First-principles data

Within r²SCAN, trigonal TaMo₃Fe₈ in P3m1 is found to have a formation energy per atom of 0.07 eV/atom.

Within r²SCAN, ScNiGa2 in Cmcm is found to have a real permittivity ε′ at 633 nm of -2.2 and an imaginary part of the dielectric function at 633 nm of 20.

tetragonal Ag₃Au₁₂Zn in P4/mmm was studied in r²SCAN, where its average net Bader charge per Ag atom equals 0.29 e, its average net Bader charge per Au atom equals -0.13 e and its average net Bader charge per Zn atom equals 0.72 e.

monoclinic Li₃CoMnO₅ in C2/m was studied in r2SCAN+U, where its density-of-states mass of conduction electrons equals 22 m_0, its effective density of states for electrons at T = 300 K equals 2.5e+21 per cm³, its energy distance to the next-lowest conduction band with the same spin orientation equals 0.09 eV, its mh* equals 11 m_0, its density of states effective mass of holes equals 9.2 m_0 and its VB effective density of states at 300 K equals 7e+20 per cm³.

Within r²SCAN, tetragonal Mg₅Au₄Ge in P4/mmm is found to have an imaginary part of the interband dielectric function at 0.5 eV of 68, an imaginary part of the interband dielectric function at 0.75 eV of 59, an imaginary part of the interband dielectric function at 1 eV of 31, an imaginary part of the interband dielectric function at 1.25 eV of 30, an imaginary part of the interband dielectric function at 1.5 eV of 25 and an imaginary part of the interband dielectric function at 2 eV of 9.7.

Within r²SCAN, orthorhombic Y₂ZrRh₂ in Immm is found to have an elastic stiffness C11 of 135 GPa, an elastic stiffness C12 of 132 GPa, an elastic stiffness C13 of 74.3 GPa, an elastic stiffness C22 of 149 GPa, an elastic stiffness C23 of 58.0 GPa and an elastic stiffness C33 of 130 GPa.

rhombohedral Tl₃Sm₃NpS₈ in R3̄m was studied in r2SCAN+rVV10 shifted to the HSE06 gap (remark: 4f levels left out), where its calculated offset of the absorption onset above the band gap equals 0.62 eV, its direct absorption onset at α = 10 μm⁻¹ equals 3.35 eV, its linear absorption coefficient (direct transitions, 589 nm) equals 0.015 per μm and its theoretical maximum power conversion efficiency of a 0.5 μm thick solar cell from direct absorption equals 8.3 %.

Within r²SCAN, orthorhombic Fe₂Pd₅Pt in Pbam is found to have a mean Fe Bader volume of 10.6 Å³, a mean Pd Bader volume of 15.3 Å³ and a mean Pt Bader volume of 17.7 Å³.

Within r2SCAN+rVV10, SnH5C2PO3 in Cc is found to have a calculated minimum direct band gap with spin-orbit coupling of 4.36 eV.

Within r2SCAN+rVV10, Cs2Rb3AgCl6 in C2/m is found to have an electric field gradient Vzz at Cs of -4.37 ×10²¹ V/m², a Cs-site field-gradient asymmetry parameter of 0.38, an absolute value of the nuclear quadrupole coupling constant of cesium of 0.362 MHz, a highest NQR transition frequency for Cs of 0.076 MHz, an electric field gradient Vzz at Ag of -12.1 ×10²¹ V/m² and an Ag-site field-gradient asymmetry parameter of 0.15.

Within r²SCAN, tetragonal Ti₄MnAl₃ in P4/mmm is found to have a magnetic polarization J of 0.047 T and a Fermi-level spin polarization of -17 %.

Within r²SCAN, tetragonal SrPd₂PtAs in P4/nmm is found to have a density of states at the Fermi energy including spin-orbit interaction of 0.50 per eV per atom.

trigonal LaMg₂N₂ in P3̄m1 was studied in r²SCAN, where its mean La Bader volume equals 22.0 Å³, its mean Mg Bader volume equals 5.2 Å³ and its mean N Bader volume equals 19.4 Å³.

Within r²SCAN, orthorhombic MgSnF₄ in Cmc2₁ is found to have a shear modulus G of 27.1 GPa, a tensile modulus of 67.5 GPa, a Poisson's ratio of 0.24, a density ρ of 4.35 g/cm³, a bulk modulus of elasticity of 42.5 GPa and an A^U of 0.32.

cubic NiMnTe in F4̄3m was studied in r²SCAN, where its volume per atom equals 17.9 Å3/atom.

BaYMgNbO6 in P1 was studied in r²SCAN, where its elastic stiffness C45 equals -5.6 GPa, its elastic stiffness C46 equals 1.9 GPa and its elastic stiffness C56 equals -11.2 GPa.

Within r²SCAN, monoclinic Sr₂Au₆InAl in C2/m is found to have a real permittivity ε′ at 633 nm of -9.7 and an imaginary part of the dielectric function at 633 nm of 14.

Within r²SCAN, Sc5HfN6 in C2/m is found to have an average net Bader charge per Sc atom of 1.84 e, an average net Bader charge per Hf atom of 2.28 e and an average net Bader charge per N atom of -1.91 e.

Within r²SCAN, orthorhombic CaMg₂Ni in Cmcm is found to have a Ca 3d partial density of states at the Fermi level per eV per Ca atom of 0.62 and a Ni 3d partial density of states at the Fermi level per eV per Ni atom of 0.49.

monoclinic BaBiO₂F in P2₁/m was studied in r²SCAN, where its shear modulus G equals 15.6 GPa, its tensile modulus equals 40.6 GPa, its Poisson's ratio equals 0.30, its density ρ equals 6.05 g/cm³, its bulk modulus of elasticity equals 29.4 GPa and its A^U equals 1.9.

Within r²SCAN, monoclinic NiAu₅In₄ in C2/m is found to have a DOS at the Fermi level of 0.38 per eV per atom.

Within r²SCAN, tetragonal BaLaIn in P4/nmm is found to have a Ba 5p orbital occupancy per atom of 5.9, a centroid of the occupied Ba 5p PDOS (EF = 0) of -14.33 eV, a La 5d orbital occupancy per atom of 2.2, a centroid of the occupied La 5d PDOS (EF = 0) of -1.23 eV, a La 4f orbital occupancy per atom of 0.1 and a centroid of the occupied La 4f PDOS (EF = 0) of -0.61 eV.

Within HSE, monoclinic Pb₃Bi₂O₈ in C2/m is found to have a calculated minimum direct energy gap of 2.46 eV, a calculated Eg (with SOC) of 2.24 eV and a calculated minimum direct band gap with spin-orbit coupling of 2.37 eV.

Within r2SCAN+rVV10, monoclinic LiSrPuSe₃ in P2₁/m is found to have an absolute value of the nuclear quadrupole coupling constant of strontium of 12.4 MHz and a highest NQR transition frequency for Sr of 2.04 MHz.

Within r²SCAN, triclinic AgPt(PO₄)₂ in P1̄ is found to have a DOS at the Fermi level of 0.27 per eV per atom.

Within r2SCAN+U+rVV10, monoclinic Fe₂IrI₈ in Cm is found to have a calculated energy band gap of 0.64 eV.

Within HSE, Na2InPuI6 in R3 is found to have a calculated minimum direct energy gap of 2.11 eV.

Within r2SCAN+U, monoclinic CaTiF₅ in P2₁/c is found to have a T_ord (mean field) of 7.6 K, an asymptotic Curie temperature of 7.6 K and a magnon bandwidth W of 7.8 meV.

Within r²SCAN, cubic CoPd₆Cu in Fm3̄m (remark: metallic, and in good metals electrons carry most of the heat) is found to have a B/G of 3.31, a longitudinal wave speed cL of 4.70 km/s, a transverse sound velocity of 2.18 km/s, a mean sound speed of 2.45 km/s, a Debye temperature (ΘD) of 302 K and a lower limit of lattice thermal conductivity of 0.86 W/m·K.

C12H12AlCl2N in P21 was studied in HSE, where its calculated minimum direct energy gap equals 3.95 eV and its calculated Eg (with SOC) equals 3.93 eV.

Within r²SCAN, cubic Sc₁₂Co₆Ga in Im3̄ is found to have an elastic stiffness C11 of 129 GPa, an elastic stiffness C12 of 49.4 GPa and an elastic stiffness C44 of 41.3 GPa.

Within HSE, trigonal BiScV₂O₈ in P3̄m1 is found to have a calculated energy band gap of 3.99 eV.